Computed values

r²SCAN with HSE06 band edges gives a Ga vacancy defect (Vac_Ga) in cuspidine-type Pr₄Ga₂O₉ (Wyckoff 4e, x = 0.28, y = 0.69, z = 0.87) (remark: further charges may be stable) an E_ZPL (electron capture, initial charge 0) of 2.76 eV, a lattice relaxation energy for electron capture by the 0 charge state of 1.53 eV, an average phonon energy for electron capture in charge state 0 of 89 meV, a configuration-coordinate crossing-point barrier for electron capture by the 0 charge state of 0.25 eV, a PL peak position for radiative electron capture by the 0 charge state of 1.23 eV and a FWHM at 300 K of the luminescence from electron capture by a centre of charge 0 of 0.90 eV. r2SCAN gives paired B-on-Ce and Ce-on-B antisites in CeB₂C₂ (P4/mbm) (charge: 0) (remark: ends as another defect, in which an exchanged atom lies far from the site that it was given) a formation energy of a close antisite pair of 9.43 eV.